An O atom (bonded to 2 In and 2 Zn; 3.33 Å from the defect) at an O vacancy holding one H (charge -1; as H on metal; the missing O was bonded to 2 In and 2 Ga; nearest metals Ga at 2.1 Å, In at 2.4 Å, Ga at 2.4 Å, In at 2.8 Å and In at 3.2 Å) in amorphous phase of InGaZnO4 (270 K/ps quench) was studied in HSE06 on r2SCAN geometries (remark: such values missed their lab check; a learned potential made the glass; it may ionize in a larger cell; metals trap two of the electrons, and in HSE06 such forms are almost never as stable as charge +1; includes a lasting rearrangement of the glass), where its ¹⁷O quadrupole coupling C_Q (eQV_zz/h) equals -3.38 MHz.